Computed values

At the r2SCAN level, MnAu4 (Immm) shows an average interband ε₂ between 800 and 2500 nm of 20.
According to r2SCAN, rhombohedral TaNbAuC (No. 160) has an average interband ε₂ between 800 and 2500 nm of 27.
According to r2SCAN, rhombohedral Co2NiPdAl4 (No. 166) has an average interband ε₂ between 800 and 2500 nm of 9.0.
At the r2SCAN level, orthorhombic CoPt3 (No. 65) shows an average interband ε₂ between 800 and 2500 nm of 52.
According to r2SCAN, hexagonal CrMn6P4 (No. 187) has an average interband ε₂ between 800 and 2500 nm of 32.
At the r2SCAN+rVV10 level, tetragonal La4GeAs2 (No. 122) shows an average interband ε₂ between 800 and 2500 nm of 15.
According to r2SCAN, orthorhombic Ba3Ag4Ge4 (No. 71) has an average interband ε₂ between 800 and 2500 nm of 21.
At the r2SCAN level, hexagonal Zr2TaZn6 (No. 191) shows an average interband ε₂ between 800 and 2500 nm of 24.
At the r2SCAN level, monoclinic Hf3Al7 (No. 12) shows an average interband ε₂ between 800 and 2500 nm of 37.
At the r2SCAN level, rhombohedral Sc4Ni2RuGa (No. 166) shows an average interband ε₂ between 800 and 2500 nm of 34.
At the r2SCAN level, Sr3Rh7Sn2 (R-3m) shows an average interband ε₂ between 800 and 2500 nm of 51.
At the r2SCAN level, monoclinic Y2Ru2B2C (No. 12) shows an average interband ε₂ between 800 and 2500 nm of 18.
According to r2SCAN, orthorhombic PdCu4Ag (No. 65) has an average interband ε₂ between 800 and 2500 nm of 29.
At the r2SCAN level, tetragonal Nb3Au2 (No. 139) shows an average interband ε₂ between 800 and 2500 nm of 37.
According to r2SCAN, orthorhombic Nb2Pd8As (No. 71) has an average interband ε₂ between 800 and 2500 nm of 32.
According to r2SCAN, tetragonal Ba4Mg3Ag (No. 123) has an average interband ε₂ between 800 and 2500 nm of 18.